Simulation summary

We ran BEEF-vdW on Al4RhRu3 (space group Cmmm, orthorhombic) and found that its atomic volume is 14 Å^3/atom.

We ran PET-OMAD-S (machine-learned potential) on Au2HfMg (space group Fm-3m, cubic) and found that its bulk modulus B_0 is 126 GPa.